Computed values

formula  symmetry  theory  result
monoclinic Na2 Se3 Zr1  No. 12  r2SCAN + SOC  depth of the split-off band below the valence-band maximum 0.41 eV; valence-band spin-splitting energy 0.00 meV; valence-band spin-splitting coefficient α 0.00 eV Å; CB spin splitting 0.00 meV; spin-splitting coefficient α for conduction electrons 0.00 eV Å
Hf10Ga6C  P-31m  r²SCAN  plasma frequency 2.44 eV; root-mean-square Fermi velocity 2.64 ×10⁵ m/s; ρ0 × λ 24.4 ×10⁻¹⁶ Ω m²; lowest Drude plasma frequency 1.94 eV; largest intraband plasma frequency 3.20 eV; ρ × λ (best axis) 14.7 ×10⁻¹⁶ Ω m²